DFT results

We ran harmonic transition-state theory on RPBE//rev-vdW-DF2 on Rh(PF3)* decomposition to Rh* + PF3* on Rh(111) in the presence of 6.0 preadsorbed P per nm² (1.01 nm² cell) (remark: the barrier may be too high, as the path starts above the reactants' lowest state) and found that its log10 k_fwd (s⁻¹) at 200 °C is -2.3, its log10 k_fwd (s⁻¹) at 300 °C is 0.2 and its log10 k_fwd (s⁻¹) at 400 °C is 1.9.
We ran harmonic transition-state theory on rev-vdW-DF2 on the reaction (CH3)2NNH2* → N(CH3)2* + NH2* on Ru(0001) precovered with 1.3 cod per nm² (1.59 nm² cell, cod: 1,5-cyclooctadiene) (remark: this method missed its lab check on clean surfaces' barriers; may be too fast, as any rise to the separated fragments isn't counted) and found that its log10 k_fwd (s⁻¹) at 200 °C is 10.9, its log10 k_fwd (s⁻¹) at 300 °C is 11.3 and its log10 k_fwd (s⁻¹) at 400 °C is 11.6.
We ran harmonic transition-state theory on optB88-vdW//rev-vdW-DF2 on the reaction Ir(acac)(CO)2* → Ir(acac)(CO)* + CO* on Ir(111) precovered with 23.0 B per nm² (1.61 nm² cell, acac: acetylacetonate) (remark: the same calculation in rev-vdW-DF2 missed its lab check on clean surfaces' barriers; the layer has a lower arrangement that the search missed; the barrier may be far too high, as the path may not begin at the reactant's lowest pose; the surface itself rearranges; the search may have missed a lower arrangement of the layer; may be too fast, as any rise to the separated fragments isn't counted) and found that its log10 k_fwd (s⁻¹) at 200 °C is 7.8, its log10 k_fwd (s⁻¹) at 300 °C is 8.9, its log10 k_fwd (s⁻¹) at 400 °C is 9.8 and its log10 of the fraction of gas-phase collisions with the surface that lead to reaction at 300 °C is 0.0.
We ran harmonic transition-state theory on optB88-vdW//rev-vdW-DF2 on the reaction Mo(CH2CHCH2)Cp(CO)2* → Mo(cyclo[CCHCHCHCH])(CH2CHCH2)(CO)2* + H* on Mo(321) precovered with 10.8 H per nm² (1.67 nm² cell) (remark: the same calculation in rev-vdW-DF2 missed its lab check on clean surfaces' barriers; an adsorbate's ring lies on the surface, and has nearly left its metal; the barrier may be too high, as the path starts above the reactants' lowest state; the barrier may be too low, as DFT didn't follow the whole path; may be too fast, as any rise to the separated fragments isn't counted) and found that its log10 k_fwd (s⁻¹) at 200 °C is 7.2, its log10 k_fwd (s⁻¹) at 300 °C is 8.5 and its log10 k_fwd (s⁻¹) at 400 °C is 9.4.